Calculated properties

[optB88-vdW//rev-vdW-DF2] adlayer of atomic Al on Al-terminated θ-CuAl2(001), A = 1.46 nm² (remark: not checked against measurements): ΔEf per adsorbate at 0.7 nm^-2 vs. Al(s), mean = 0.00 eV, ΔEf per adsorbate at 10.9 nm^-2 vs. Al(s), mean = -0.04 eV, ΔEf per adsorbate at 13.7 nm^-2 vs. Al(s), mean = -0.03 eV, ΔEf per adsorbate at 14.4 nm^-2 vs. Al(s), mean = -0.03 eV, ΔEf per adsorbate at 15.1 nm^-2 vs. Al(s), mean = -0.02 eV, ΔEf per adsorbate at 15.7 nm^-2 vs. Al(s), mean = -0.01 eV
[LAK on r²SCAN geometries] In2O3 in the amorphous state, In atom (bonded to 6 O at 2.10 to 2.26 Å), undefected host, quenched structure no. 4 (remark: such values missed their lab check, which had only other elements; a learned potential made the glass): quadrupole coupling constant C_Q of ¹¹⁵In = 148 MHz
[rev-vdW-DF2] NH on Ru(0001): shortest N-Ru distance (adsorbate N, surface Ru) = 2.01 Å, internal N-H bond length of the adsorbate = 1.03 Å
[HSE06 on r²SCAN geometries] InGaZnO4 in the amorphous state, O atom (bonded to 2 In, 1 Ga and 1 Zn; 2.95 Å from the defect) at an O vacancy holding one H (charge -1; as H on metal; the missing O was bonded to 3 In and 1 Ga; nearest metals In at 2.1 Å, In at 2.3 Å, Ga at 2.4 Å, In at 2.6 Å and Ga at 3.7 Å) (remark: such values missed their lab check; a learned potential made the glass; metals trap two of the electrons, and in HSE06 such forms are almost never as stable as charge +1): NQCC C_Q for ¹⁷O = 3.95 MHz